Simulation summary

At the r2SCAN+D3(BJ) level, Pb1 S4 Te1 (P2/m, No. 10) shows a formation energy from the elements of -0.05 eV per atom. At the SevenNet-0 (machine-learned potential) level, the Ti-Fe-Ni compound Ti4FeNi3 (P4/mmm, No. 123) shows an average volume per atom of 13.4 A^3/atom. At the DFT (PBEsol) level, In4AlP4Sb (Imm2) (on the lattice of In4AlAs4Sb) shows a theoretical electronic band gap of 0.00 eV. At the DFT (r2SCAN) level, Au2InSb (P-1) shows a density of states within about 0.4 eV of the Fermi energy of 0.390 states/eV per atom and a configurational energy (Pm ordering taken as zero) of 0.391 meV atom⁻¹. At the GAM level, WCrSi3C5 (P3m1) (on the lattice of WTiSi3C5) shows a magnetic moment of 0.20 Bohr magnetons per atom. At the DFT (r2SCAN) level, the Pt-Li compound Pt8Li (I4/mmm, No. 139) (in the Pt8Cu lattice) shows a bulk modulus B0 of 234 GPa. According to PBEsol0, CdZn5Se4Te2 (P31m) (+1.6% biaxial strain in the (0001) plane) has a theoretical electronic band gap of 2.29 eV. According to DFT (PBEsol), Ge3 Se1 Ti5 (P6_3/mcm, No. 193) has a theoretical electronic band gap of 0.00 eV.